Computed values

Crystal  Space group  Theory  Magnitude of the Pu spin magnetic moment with spin-orbit coupling [μB]
monoclinic RbCuPuTe2Se  P2_1/m, No. 11  r²SCAN+rVV10  4.33